When In substituting for Ni in O1-NiO2 (P-3m1) (1 in 9) is calculated with rVV10, the total spin moment per cell is 1 μ_B and the highest spin moment of any atom is 0.136 μ_B.
We ran MS-PBEl on a P_O center (next to 2 Cd and 2 Sn) in Sn3Cd2MgO6 (#1) (1-in-12 replacement) and found that its total spin moment per cell is 0.999 μ_B and its highest spin moment of any atom is 0.208 μ_B.
We ran OFR2 on a Nb_Hf center in HfAg2Rb2S4 (#21) (1-in-4 replacement) and found that its total spin moment per cell is 0.948 μ_B and its highest spin moment of any atom is 0.562 μ_B.
When a neutral H_i center in PdIrCs2O6 (#164) (cell size N_atoms = 30) is calculated with mTASK (remark: not the ground state), the total spin moment per cell is 8.003 μ_B and the highest spin moment of any atom is 1.546 μ_B.
When an O_Cl center (2-fold site) in MnKCl3 (#140) (1-in-24 replacement) is calculated with GGA-PBEsol, the total spin moment per cell is 1 μ_B and the highest spin moment of any atom is 4.298 μ_B.
We ran r2SCAN+D3(BJ) on a Ga_Sn center (site 1 of 2) in PtSn2S3Se3 (#156) (with 25% gallium) (remark: doubtful) and found that its total spin moment per cell is 0.165 μ_B and its highest spin moment of any atom is 0.116 μ_B.
We ran GGA-PBEsol on an As_O center in La2MgGeO6 (#148) (1-in-18 replacement) (remark: doubtful) and found that its total spin moment per cell is 0.125 μ_B and its highest spin moment of any atom is 0.038 μ_B.
When a C_O center (next to 4 Ca) in Ta2Ca2O7 (#227) (1-in-28 replacement) is calculated with GGA-PBEsol, the total spin moment per cell is 2 μ_B.